[DFT-LDA] tetragonal (P42/nmc) Hf0.5Zr0.5O2 with La on 12.5% of the cation sites and compensating vacancies on 3.12% of the O sites, clamped to the polar phase's (001) plane at 0% biaxial strain, in its own lowest orientation, one quasi-random Hf14Zr14La4O62 cell (remark: not checked against measurements; the tetragonal cell is distorted, and is tetragonal only on average): mean optical permittivity = 5.28
[GGA-PBEsol] t-Hf0.5Zr0.5O2:Sr (P42/nmc) with 3.12% Sr on the cation sublattice and 1.56% charge-compensating V_O on the O sublattice, stress-free, one quasi-random Zr16Hf15SrO63 cell (remark: not checked against measurements): mean optical permittivity = 5.31
[HSE] tetragonal (P42/nmc) Hf0.5Zr0.5O2 with Y on 6.25% of the cation sites and Ta on 6.25% of the cation sites, stress-free, one quasi-random Hf14Zr14Y2Ta2O64 cell (remark: not checked against measurements; the tetragonal cell is distorted, and is tetragonal only on average): mean optical permittivity = 4.55
[r2SCAN+rVV10] tetragonal (P42/nmc) HfO2 with Gd on 12.5% of the cation sites and compensating vacancies on 3.12% of the O sites, clamped to the polar phase's (111) plane at -2% biaxial strain, in its own lowest orientation, one quasi-random Hf28Gd4O62 cell (remark: not checked against measurements; the tetragonal cell is distorted, and is tetragonal only on average): mean optical permittivity = 4.67
[r2SCAN+rVV10] Sc-doped monoclinic HfO2 (P21/c) with Sc on 12.5% of cation sites and charge-compensating vacancies on 3.12% of O sites, stress-free, one quasi-random Hf28Sc4O62 cell (remark: not checked against measurements): mean optical permittivity = 4.50
[HSE] monoclinic (P21/c) ZrO2 with Y on 9.38% of the cation sites and V on 9.38% of the cation sites, stress-free, one quasi-random Zr26Y3V3O64 cell (remark: not checked against measurements): mean optical permittivity = 4.60
[r²SCAN] Hf0.5Zr0.5O2 with the monoclinic P21/c structure and 12.5% cationic substitution by Ti, stress-free, one quasi-random Hf14Zr14Ti4O64 cell (remark: not checked against measurements): mean optical permittivity = 4.94
[GGA-PBEsol] tetragonal (P42/nmc) ZrO2 with La on 6.25% of the cation sites and Ta on 6.25% of the cation sites, clamped to the polar phase's (001) plane at +2% biaxial strain, in its own lowest orientation, one quasi-random Zr28La2Ta2O64 cell (remark: not checked against measurements; the tetragonal cell is distorted, and is tetragonal only on average): mean optical permittivity = 5.44
[DFT-LDA] Pca2₁ HfO2 with 6.25% Ti on the cation sites, (111) film at +3% biaxial strain, one quasi-random Hf30Ti2O64 cell (remark: not checked against measurements): mean optical permittivity = 5.27
[r2SCAN+rVV10] t-ZrO2:Be (P42/nmc) with 3.12% Be on the cation sublattice and 1.56% charge-compensating V_O on the O sublattice, clamped to the polar phase's (001) plane at -2% biaxial strain, in its own lowest orientation, one quasi-random Zr31BeO63 cell (remark: not checked against measurements): mean optical permittivity = 5.03
[DFT-LDA] Ta,N-codoped t-HfO2 (P42/nmc) with 6.25% Ta on the cation sublattice and 3.12% N on the anion sublattice, stress-free, one quasi-random Hf30Ta2O62N2 cell (remark: not checked against measurements; the tetragonal cell is distorted, and is tetragonal only on average): mean optical permittivity = 5.33
[GGA-PBEsol] t-ZrO2:Gd (P42/nmc) with 6.25% Gd on the cation sublattice and 1.56% charge-compensating V_O on the O sublattice, clamped to the polar phase's (111) plane at 0% biaxial strain, in its own lowest orientation, one quasi-random Zr30Gd2O63 cell (remark: not checked against measurements): mean optical permittivity = 5.51
[r2SCAN+rVV10] monoclinic (P21/c) ZrO2 with Al on 6.25% of the cation sites, Ga on 6.25% of the cation sites and compensating vacancies on 3.12% of the O sites, stress-free, one quasi-random Zr28Al2Ga2O62 cell (remark: not checked against measurements): mean optical permittivity = 4.69
[DFT-LDA] tetragonal (P42/nmc) Hf0.5Zr0.5O2 with Be on 6.25% of the cation sites and compensating vacancies on 3.12% of the O sites, stress-free, one quasi-random Hf15Zr15Be2O62 cell (remark: not checked against measurements): mean optical permittivity = 5.20
[r2SCAN+rVV10] orthorhombic Pca2_1 ZrO2 with Gd and Sc on 6.25% and 6.25% of the cation sites and compensating V_O on 3.12% of the O sites, stress-free, one quasi-random Zr28Gd2Sc2O62 cell (remark: not checked against measurements; a more distorted form of the stress-free polar phase is lower): mean optical permittivity = 4.92
[GGA-PBEsol] t-Hf0.5Zr0.5O2:Mg (P42/nmc) with 3.12% Mg on the cation sublattice and 1.56% charge-compensating V_O on the O sublattice, clamped to the polar phase's (001) plane at -1% biaxial strain, in its own lowest orientation, one quasi-random Zr16Hf15MgO63 cell (remark: not checked against measurements): mean optical permittivity = 5.31
[r2SCAN+rVV10] polar orthorhombic (Pca21) ZrO2 with Gd on 12.5% of the cation sites and compensating vacancies on 3.12% of the O sites, (111) film at +2% biaxial strain, one quasi-random Zr28Gd4O62 cell (remark: not checked against measurements; the polar phase is strongly distorted; a more distorted form of the stress-free polar phase is lower): mean optical permittivity = 4.87
[HSE] tetragonal (P42/nmc) ZrO2 co-doped with 3.12 at.% Ga and 3.12 at.% Ta (cation basis), stress-free, one quasi-random Zr30GaTaO64 cell (remark: not checked against measurements): mean optical permittivity = 4.71
[r²SCAN] polar orthorhombic (Pca21) ZrO2 with Mg on 3.12% of the cation sites and Nb on 6.25% of the cation sites, stress-free, one quasi-random Zr29Nb2MgO64 cell (remark: not checked against measurements): mean optical permittivity = 5.08
[DFT-LDA] t-ZrO2:La (P42/nmc) with 6.25% La on the cation sublattice and 1.56% charge-compensating V_O on the O sublattice, clamped to the polar phase's (111) plane at +2% biaxial strain, in its own lowest orientation, one quasi-random Zr30La2O63 cell (remark: not checked against measurements; the tetragonal cell is distorted, and is tetragonal only on average): mean optical permittivity = 5.46
[DFT-LDA] tetragonal (P42/nmc) HfO2 with Ce on 12.5% of the cation sites, clamped to the polar phase's (111) plane at -2% biaxial strain, in its own lowest orientation, one quasi-random Hf28Ce4O64 cell (remark: not checked against measurements; the tetragonal cell is distorted, and is tetragonal only on average): mean optical permittivity = 5.51
[HSE] monoclinic (P21/c) Hf0.5Zr0.5O2 with Be on 3.12% of the cation sites and compensating vacancies on 1.56% of the O sites, stress-free, one quasi-random Zr16Hf15BeO63 cell (remark: not checked against measurements): mean optical permittivity = 4.33
[r²SCAN] tetragonal (P42/nmc) HfO2 with La on 6.25% of the cation sites and compensating vacancies on 1.56% of the O sites, clamped to the polar phase's (111) plane at -2% biaxial strain, in its own lowest orientation, one quasi-random Hf30La2O63 cell (remark: not checked against measurements; the tetragonal cell is distorted, and is tetragonal only on average): mean optical permittivity = 4.69
[r²SCAN] tetragonal (P42/nmc) HfO2 with Sc on 12.5% of the cation sites and compensating vacancies on 3.12% of the O sites, clamped to the polar phase's (001) plane at -2% biaxial strain, in its own lowest orientation, one quasi-random Hf28Sc4O62 cell (remark: not checked against measurements; the tetragonal cell is distorted, and is tetragonal only on average): mean optical permittivity = 4.67
[HSE] t-ZrO2:Nd (P42/nmc) with 6.25% Nd on the cation sublattice and 1.56% charge-compensating V_O on the O sublattice, stress-free, one quasi-random Zr30Nd2O63 cell (remark: not checked against measurements; the cell is held, and may deform if free): mean optical permittivity = 4.68
[DFT-LDA] Ge-doped t-ZrO2 (P42/nmc, 3.12% Ge on cation sites), stress-free, one quasi-random Zr31GeO64 cell (remark: not checked against measurements): mean optical permittivity = 5.57
[r²SCAN] tetragonal (P42/nmc) Hf0.75Zr0.25O2 with uncompensated O vacancies on 4.69% of the O sites, stress-free, one quasi-random Hf24Zr8O61 cell (remark: not checked against measurements; the tetragonal cell is distorted, and is tetragonal only on average): mean optical permittivity = 5.41
[GGA-PBEsol] tetragonal (P42/nmc) Hf0.5Zr0.5O2 with Ga on 6.25% of the cation sites and compensating vacancies on 1.56% of the O sites, clamped to the polar phase's (001) plane at 0% biaxial strain, in its own lowest orientation, one quasi-random Hf15Zr15Ga2O63 cell (remark: not checked against measurements; the tetragonal cell is distorted, and is tetragonal only on average): mean optical permittivity = 5.25
[r²SCAN] polar orthorhombic (Pca21) Hf0.5Zr0.5O2 with Ti on 18.8% of the cation sites, stress-free, one quasi-random Hf13Zr13Ti6O64 cell (remark: not checked against measurements): mean optical permittivity = 5.16
[r²SCAN] tetragonal (P42/nmc) ZrO2, clamped to the polar phase's (001) plane at +2% biaxial strain, in its own lowest orientation (remark: not checked against measurements; the tetragonal cell is distorted, and is tetragonal only on average): mean optical permittivity = 4.79
[DFT-LDA] polar orthorhombic (Pca21) ZrO2 with Y on 6.25% of the cation sites and Nb on 6.25% of the cation sites, stress-free, one quasi-random Zr28Y2Nb2O64 cell (remark: not checked against measurements): mean optical permittivity = 5.55
[r2SCAN+rVV10] t-HfO2 (P42/nmc), clamped to the polar phase's (111) plane at -1% biaxial strain, in its own lowest orientation (remark: not checked against measurements): mean optical permittivity = 4.77